Q: What does r2SCAN+rVV10 give for HNEtMe adsorbed on amorphous SiO2 with 4.1 OH per nm² (coverage 0.69 per nm², intact) (remark: this method missed its lab check; one small patch, and a learned potential made the glass; the surface is metastable, as it has a lower form; at best metastable, as a reacted form is lower in r2SCAN+rVV10)?
A: The adsorption energy, defined as E(adsorbate/surface) − E(surface) − E(free adsorbate) is -1.07 eV.

Task: estimate the r2SCAN ΔSCF result for a metal with a share of the trapped electrons at an O vacancy (charge 0) in InGaZnO4 (amorphous, low density, 4.75 g/cm³) (remark: not checked against measurements; a learned potential made the glass; some sites aren't minima in HSE06; some sites include a lasting rearrangement of the glass).
Answer: In 3d binding energy minus its mean over In atoms in the defect-free film, highest of 32 sites where the atom in question is In 0.32 eV, dispersion (1 s.d.) of indium 3d core-level shifts among the 32 such sites occupied by indium 0.34 eV, In 3d core-level shift (CLS) averaged over the 15 sites with 3 O as bonded neighbours and referenced to the mean In binding energy in the defect-free film -0.17 eV and In 3d core-level shift (CLS) averaged over the 15 sites with 4 O as bonded neighbours and referenced to the mean In binding energy in the defect-free film -0.30 eV

Task: estimate the rev-vdW-DF2 result for the reaction Rh(acac)(CO)2* → Rh(acac)(CO)* + CO* on Rh(111) precovered with 1.3 acac per nm² (1.57 nm² cell, acac: acetylacetonate) (remark: this method missed its lab check on clean surfaces' barriers).
Answer: reaction barrier measured from the adsorbed reactant 0.49 eV, apparent activation energy relative to the gas-phase reactant -2.72 eV and transition-state energy relative to that on the clean surface, both referenced to the gas phase 0.31 eV

Task: estimate the transition-state theory on optB88-vdW//r2SCAN+rVV10 result for the reaction [I]* + Ru(EtCp)2 → EtCp* + [I]Ru(EtCp) (Ru(EtCp)2 = bis(ethylcyclopentadienyl)ruthenium) at a full inhibitor layer of iodoethane (bound by EtI → C2H4* + I* + ½ H2; 2.5 per nm²) on Ru (0001), bare (1.57 nm² supercell, gas pressure 10 Pa) (remark: not checked against measurements; from a constrained structure, not a true saddle; with estimated vibrations).
Answer: log10 of the net turnover frequency in s⁻¹ at 150 °C, neglecting competing reactions -32.7, log10 of the net turnover frequency in s⁻¹ at 250 °C, neglecting competing reactions -25.9 and log10 of the net turnover frequency in s⁻¹ at 350 °C, neglecting competing reactions -21.3

Q: What does r2SCAN-D4/SMD//B3LYP-D4 with no outer waters give for [Ru(H2O)6]³⁺ + C6H5O⁻ ⇌ [Ru(C6H5O)(H2O)5]²⁺ + H2O in water (ligand, in any protonation state: phenolate) (remark: the same calculation in ωB97M-V/SMD missed its lab check; the method's mean absolute error on like measurements is 8.8 log units)?
A: The lg K for complex formation at 25 °C is 23.0.

Q: What does r2SCAN-D4//ωB97X-D3(BJ) give for the gas-phase oxidative addition W(CO)5 + CH3OH → WH(CH3O)(CO)5 (remark: the same calculation in ωB97M-V missed its lab check on transition metals' reaction enthalpies)?
A: The enthalpy of reaction at 298 K is 5.6 kJ/mol.

Q: What does B3LYP-D4/C-PCM with no outer waters give for the aqueous [Cu(C6H4NO2)(H2O)] complex (distorted T-shaped, singlet, ligand bound by 1 carboxyl O and 1 ring N; ligand, in any protonation state: picolinate) (remark: a structure keeps a stray imaginary mode)?
A: The highest harmonic vibrational frequency is 3814 cm-1.

Q: What does RPBE ΔSCF on r2SCAN+rVV10 geometries give for a surface Al atom (bonded to 6 Ru and 4 Al, and to Ta of the adsorbate; 0.1 Å below the adsorbate-free surface's top heavy atom; one of 2 alike) beside intact adsorbed Ta(NMe2)5 on pristine RuAl(110) (surface coverage 1.00 nm⁻²) (remark: its lab check passed, but had no case like this; its calibration, in a metal, may not carry over; at best metastable, as a reacted form is lower)?
A: The Al 2p3/2 core-electron binding energy (CEBE) from EF on a scale anchored to one measured line is 71.80 eV.